| formula | symmetry | theory | energy of mixing from Y6WO12 and Lu6WO12 in the R-3 structure [meV/atom] |
|---|---|---|---|
| rhombohedral Y$_3$Lu$_3$WO$_{12}$ | R3 | BEEF-vdW | 0.988 |